Task: estimate the r2SCAN shifted to the HSE06 gap result for InMoSbO6 [P42nm, no. 102].
Answer: refractive index at 589 nm (across c) 2.70 and refractive index at 589 nm (along c) 2.77

Q: What does r2SCAN+rVV10 shifted to the HSE06 gap give for Sr4N2ICl [R-3m]?
A: The refractive index at 589 nm (across c) is 2.25 and the refractive index at 589 nm (along c) is 2.29.

Task: estimate the r2SCAN+U shifted to the HSE06 gap result for K2MnSnF6 [R-3, no. 148].
Answer: refractive index at 589 nm (across c) 1.65 and refractive index at 589 nm (along c) 1.66

Task: estimate the r2SCAN+rVV10 shifted to the HSE06 gap result for CsLi2P [Pmmn, no. 59].
Answer: refractive index at 589 nm (along a) 2.51, refractive index at 589 nm (along b) 2.80 and refractive index at 589 nm (along c) 2.82

Q: What does r2SCAN+U+rVV10 shifted to the HSE06 gap give for AgMn5Cl12 [C2/m]?
A: The refractive index at 589 nm (at 16° from c) is 1.90, the refractive index at 589 nm (at 25° from a) is 1.99 and the refractive index at 589 nm (along b) is 2.02.

Task: estimate the r2SCAN+rVV10 shifted to the HSE06 gap result for C24H26N8 [P-1, no. 2].
Answer: refractive index at 589 nm (at 32° from b) 1.54, refractive index at 589 nm (at 32° from c) 1.89 and refractive index at 589 nm (at 34° from a) 2.04

When MgAl2O4 (Fd-3m) is measured, the refractive index is 1.72 (mean index). When MgAl2O4 (spinel, Fd-3m) is measured, the refractive index is 1.717 (at 589 nm, natural gem spinel).
Task: estimate the r2SCAN shifted to the HSE06 gap result for MgAl2O4 [Cmcm].
Answer: refractive index at 589 nm (along a) 1.74, refractive index at 589 nm (along b) 1.73 and refractive index at 589 nm (along c) 1.72

Task: estimate the r2SCAN+rVV10 shifted to the HSE06 gap result for TlBa2BiS5 [Cmc21, no. 36].
Answer: refractive index at 589 nm (along a) 3.16, refractive index at 589 nm (along b) 2.78 and refractive index at 589 nm (along c) 3.12